{"formula": "tetragonal InIr2Nb2", "sg": "P4/mbm", "xc": "MACE-MPA-0 (machine-learned potential)", "mean atomic volume [A^3/atom]": 17.7}
{"formula": "hexagonal VNbLi2Se4", "sg": "P-6m2", "xc": "hybrid DFT (HSE06)", "calculated VBM–CBM gap [eV]": 0.56}
{"formula": "rhombohedral Cr2NiScO6", "sg": "R3", "case": "-3.6% [11-20] uniaxial strain", "xc": "DFT (PBEsol)", "magnetic moment [μB per atom]": 0.30}
{"formula": "orthorhombic PdCo2SiO4", "sg": "Fmm2", "case": "(001) biaxial strain, ε∥ = +3%, ε⊥ = 0", "xc": "LDA+U", "largest atomic spin magnetic moment [μB]": 2.625}
{"formula": "trigonal Eu2SiN2O2", "sg": "P-3m1", "case": "at p = 2 GPa", "xc": "DFT (PBEsol)", "ΔV/V [%]": -1.903}
{"formula": "tetragonal NiFeHfSi2", "sg": "I-4m2", "xc": "PET-OMat-S (machine-learned potential)", "bulk modulus B0 [GPa]": 188}
{"formula": "tetragonal SnZnNa2Se4", "sg": "I-42m", "case": "at p = 4 GPa", "xc": "hybrid DFT (HSE06)", "calculated direct band gap [eV]": 2.706, "harmonic average of the effective mass of holes over crystal directions [mₑ]": 0.549}
{"formula": "tetragonal PbO", "case": "-2% [100] uniaxial strain", "xc": "DFT (LDA)", "electron band mass [mₑ]": 0.30}
{"formula": "distorted 1T-NbTe2", "case": "+0.75% [010] uniaxial strain", "xc": "SCAN", "density of states N(E) averaged over approximately EF ± 0.2 eV [states/eV per atom]": 0.409}
{"formula": "rhombohedral Cu2PdMg4", "sg": "R-3m", "xc": "MACE-MPA-0 (machine-learned potential)", "G_VRH [GPa]": 27.56, "Hill Young's modulus EH [GPa]": 70.67, "second-order elastic constant C11 [GPa]": 95.38, "second-order elastic constant C12 [GPa]": 47.32, "second-order elastic constant C13 [GPa]": 28.30, "second-order elastic constant C33 [GPa]": 90.67}
{"formula": "delafossite CuScO2", "sg": "R-3m", "case": "(0001) biaxial strain, ε∥ = +4.5%, ε⊥ = 0", "xc": "DFT (r2SCAN)", "electron band mass [mₑ]": 0.81}
{"formula": "hexagonal MoV2S4Se2", "sg": "P-6m2", "xc": "PBEsol+SOC", "density of states N(E) averaged over approximately EF ± 0.2 eV [states/eV per atom]": 0.450, "largest atomic spin magnetic moment [μB]": 0.736, "magnitude of the largest atomic orbital magnetic moment [μB]": 0.002}
{"formula": "Ba2SrScO6", "sg": "Fm-3m", "case": "at 2 GPa", "xc": "WC", "density of states N(E) averaged over approximately EF ± 0.2 eV [states/eV per atom]": 1.538}
{"formula": "tetragonal Ni4Y2MgSi3", "sg": "P-4m2", "case": "biaxially strained by +0.5% in the (110) plane", "xc": "SevenNet-l3i5 (machine-learned potential)", "E(ε) − E(0) [meV per atom]": 0.410, "⟨σ∥⟩ (tension positive) [GPa]": 0.855}
{"formula": "trigonal Cs6OSe2", "sg": "P-3m1", "case": "at p = 1.5 GPa", "xc": "hybrid DFT (HSE06)", "electron band mass [mₑ]": 0.36}
{"formula": "monoclinic Si2HCl5", "sg": "P21/c", "case": "+3.6% [001] uniaxial strain", "xc": "SevenNet-0+D3(BJ) (machine-learned potential)", "mean atomic volume [A^3/atom]": 26.9}